| Formula | Symmetry | Method | Remark | ΔH$_{mix}$ relative to GeAsSe (Pnna) and SnAsSe (Pnna) [meV atom⁻¹] |
|---|---|---|---|---|
| SnGeAs$_2$Se$_2$ | Pnna | GGA-PBEsol | doubtful: it includes the strain energy of another functional's geometry | 5.916 |